DFT results

Crystal; Case; Theory; Remark; Initial-state O 1s binding-energy shift (relative to its element's mean in the defect-free film) [eV]; Initial-state O 1s binding-energy shift (relative to the same atom without the defect) [eV]
amorphous InGaZnO_x (In/Ga/Zn molar ratio 2/1/3); "O atom (bonded to 3 In and 1 Zn; 2.78 Å from the defect) at an O vacancy (charge 0; the missing O was bonded to 2 In and 2 Zn; nearest metals In at 1.3 Å, Zn at 2.1 Å, In at 2.4 Å, Zn at 3.1 Å and Zn at 3.1 Å)"; r2SCAN meta-GGA; "not checked against measurements; a learned potential made the glass; with the core hole its sign may differ"; -0.02; 0.14
amorphous InGaZnO_x (In/Ga/Zn molar ratio 3/1/1); "O atom (bonded to 2 In and 1 Ga; 2.73 Å from the defect) at interstitial H (charge -1; as a hydroxyl; nearest metals Zn at 2.5 Å, Ga at 2.7 Å, In at 2.7 Å, Zn at 2.7 Å and In at 2.9 Å)"; r2SCAN meta-GGA; "not checked against measurements; a learned potential made the glass; it may ionize in a larger cell; metals trap two of the electrons, and in HSE06 such forms are almost never as stable as charge +1; without the cell's charged background, about 0.2 eV higher per unit of positive charge; with the core hole its sign may differ"; 0.43; 0.21
amorphous indium zinc oxide with an atomic In:Zn ratio of 5:1; "O atom (bonded to 3 In; 3.46 Å from the defect) at an O vacancy holding one H (charge -1; as H on metal; the missing O was bonded to 3 In; nearest metals In at 1.7 Å, In at 1.9 Å, In at 2.3 Å, Zn at 3.0 Å and In at 3.8 Å)"; r2SCAN meta-GGA; "not checked against measurements; a learned potential made the glass; it may ionize in a larger cell; metals trap two of the electrons, and in HSE06 such forms are almost never as stable as charge +1; without the cell's charged background, about 0.2 eV higher per unit of positive charge; with the core hole its sign may differ"; -0.21; -0.03
amorphous gallium zinc oxide with an atomic Ga:Zn ratio of 5:1; "O atom (bonded to 2 Ga and 1 Zn; 2.99 Å from the defect) at an O vacancy holding one H (charge +1; as H on metal; the missing O was bonded to 3 Ga; nearest metals Ga at 1.8 Å, Ga at 2.1 Å, Ga at 2.9 Å, Ga at 3.1 Å and Ga at 3.7 Å)"; r2SCAN meta-GGA; "not checked against measurements; a learned potential made the glass; includes a lasting rearrangement of the glass; without the cell's charged background, about 0.2 eV higher per unit of positive charge; with the core hole its sign may differ"; -0.19; 0.31
amorphous InGaZnO_x (In/Ga/Zn molar ratio 1/1/2); "O atom (bonded to 1 Ga and 2 Zn; 3.21 Å from the defect) at an O vacancy holding one H (charge +1; as H on metal; the missing O was bonded to 2 Ga and 1 Zn; nearest metals Ga at 1.8 Å, Zn at 2.2 Å, Ga at 2.9 Å, Zn at 3.1 Å and Zn at 3.2 Å)"; r2SCAN meta-GGA; "not checked against measurements; a learned potential made the glass; includes a lasting rearrangement of the glass; without the cell's charged background, about 0.2 eV higher per unit of positive charge; with the core hole its sign may differ"; -0.16; 0.12
amorphous In-Ga-Zn oxide (In:Ga:Zn = 2:3:1); "O atom (neighbours Ga at 1.86 Å (which has 5 O), Ga at 1.91 Å (5 O), Zn at 2.03 Å (4 O); 2.8 Å from the defect) at an O vacancy holding one H (charge +1; as H on metal; the missing O was bonded to 1 In, 1 Ga and 1 Zn; nearest metals In at 1.7 Å, Zn at 2.1 Å, Ga at 2.4 Å, In at 3.2 Å and In at 3.4 Å)"; r2SCAN meta-GGA; "not checked against measurements; a learned potential made the glass; includes a lasting rearrangement of the glass; without the cell's charged background, about 0.2 eV higher per unit of positive charge; with the core hole its sign may differ"; 0.04; -0.62
amorphous InGaZnO₄ quenched at 270 K/ps; "O atom (bonded to 2 In, 1 Ga and 1 Zn; 3.53 Å from the defect) at an O vacancy with one H 3.5 Å away (charge -1; as H on metal; the missing O was bonded to 1 In and 3 Zn; the metals nearest to the vacant site are In at 1.6 Å, In at 1.8 Å, Zn at 2.0 Å, Zn at 3.6 Å and In at 3.9 Å)"; r2SCAN meta-GGA; "not checked against measurements; a learned potential made the glass; metals trap two of the electrons, and in HSE06 such forms are almost never as stable as charge +1; includes a lasting rearrangement of the glass; without the cell's charged background, about 0.2 eV higher per unit of positive charge; with the core hole its sign may differ"; 0.42; -0.13
amorphous In-Ga-Zn oxide (In:Ga:Zn = 1:4:1); "O atom (bonded to 2 Ga and 1 Zn; 3.60 Å from the defect) at interstitial H (charge +1; as a hydroxyl; nearest metals Ga at 2.3 Å, In at 2.5 Å, In at 2.5 Å, Ga at 2.6 Å and Ga at 2.8 Å)"; r2SCAN meta-GGA; "not checked against measurements; a learned potential made the glass; without the cell's charged background, about 0.2 eV higher per unit of positive charge; with the core hole its sign may differ"; 0.17; 0.09
amorphous gallium zinc oxide with an atomic Ga:Zn ratio of 2:1; "O atom (bonded to 2 Ga and 1 Zn; 1.87 Å from the defect) at interstitial H (charge -1; as a hydroxyl; nearest metals Ga at 2.4 Å, Zn at 2.5 Å, Zn at 2.6 Å, Zn at 2.6 Å and Ga at 2.7 Å)"; r2SCAN meta-GGA; "not checked against measurements; a learned potential made the glass; metals trap two of the electrons; includes a lasting rearrangement of the glass; without the cell's charged background, about 0.2 eV higher per unit of positive charge; with the core hole its sign may differ"; -0.04; 0.32
amorphous InGaZnO_x (In/Ga/Zn molar ratio 1/2/1); "O atom (bonded to 1 In, 1 Ga and 1 Zn; 3.59 Å from the defect) at an O vacancy (charge +2; the missing O was bonded to 2 In, 1 Ga and 1 Zn; nearest metals Ga at 2.1 Å, In at 2.3 Å, Zn at 2.6 Å, In at 3.1 Å and Zn at 3.3 Å)"; r2SCAN meta-GGA; "not checked against measurements; a learned potential made the glass; without the cell's charged background, about 0.2 eV higher per unit of positive charge; with the core hole its sign may differ"; 0.20; 0.18
amorphous In-Ga oxide (In:Ga = 2:1); "O atom (bonded to 2 In and 1 Ga; 3.35 Å from the defect) at an O vacancy holding one H (charge +1; as H on metal; the missing O was bonded to 4 In; nearest metals In at 2.2 Å, In at 2.2 Å, In at 2.4 Å, In at 2.6 Å and In at 3.6 Å)"; r2SCAN meta-GGA; "not checked against measurements; a learned potential made the glass; without the cell's charged background, about 0.2 eV higher per unit of positive charge; with the core hole its sign may differ"; -0.06; 0.20
amorphous In-Ga-Zn oxide (In:Ga:Zn = 3:1:2); "O atom (bonded to 1 In, 1 Ga and 2 Zn; 2.83 Å from the defect) at an O vacancy with one H 3.6 Å away (charge -1; as H on metal; the missing O was bonded to 3 In and 1 Ga; the metals nearest to the vacant site are Zn at 1.5 Å, Ga at 1.6 Å, In at 2.5 Å, Zn at 2.8 Å and Zn at 3.5 Å)"; r2SCAN meta-GGA; "not checked against measurements; a learned potential made the glass; it may ionize in a larger cell; metals trap two of the electrons, and in HSE06 such forms are almost never as stable as charge +1; without the cell's charged background, about 0.2 eV higher per unit of positive charge; with the core hole its sign may differ"; 0.49; -0.30